Calculated properties

1. gas-phase dissociation V(O)Et3 → VEt3 + O: r2SCAN-D4//ωB97X-D3(BJ) (remark: not checked against measurements) bond dissociation energy at 0 K 6.95 eV